Calculated properties

- Ni$_{9}$O$_{10}$ (space group P-1, #2): r2SCAN+U calculated smallest valence-to-conduction band separation at the same k-point 0.50 eV
- Li8Cu3Sb4 (space group P-43m), no spin: r²SCAN calculated band-gap energy 0.00 eV
- MgAl$_{2}$S$_{4}$ (magnesium thioaluminate) (space group Pc, #7): r²SCAN net magnetization 0.00 Bohr magnetons per atom
- LiAl(CN$_{2}$)$_{2}$ (space group C2/m, #12): HSE06 atomic volume 9.8 Å³ per atom
- MgIrPdGa (space group F-43m): r²SCAN E$_{f}$ -0.60 eV per atom
- Co2Pt8Be (space group P4/mmm): r²SCAN mass per unit volume 17.82 g/cm^3, atomization energy per atom 5.52 eV per atom
- Lu$_{3}$Ni$_{2}$TaO$_{9}$ (space group P2$_{1}$2$_{1}$2$_{1}$, #19): r2SCAN+U mass per unit volume 9.51 g/cm^3, energy above the lowest-energy combination of other phases 40 meV/atom
- ordered TlBr$_{0.5}$Cl$_{0.5}$ (space group Fd-3m, #227): r2SCAN+rVV10 atomic volume 34.0 Å³ per atom
- LiScSiO$_{4}$ (space group Cmcm, #63): r²SCAN mass per unit volume 3.28 g/cm^3, energy above the lowest-energy combination of other phases 31 meV/atom, atomization energy per atom 6.29 eV per atom
- triclinic AlFeBaSe4 (space group P-1): r2SCAN+rVV10 E$_{f}$ -1.21 eV per atom
- Pd$_{8}$B (space group P-3m1, #164): r²SCAN atomic volume 14.3 Å³ per atom
- Ag2TcCl6 (space group R-3): r2SCAN+rVV10 mass per unit volume 4.33 g/cm^3, energy above the lowest-energy combination of other phases -30 meV/atom, atomization energy per atom 3.22 eV per atom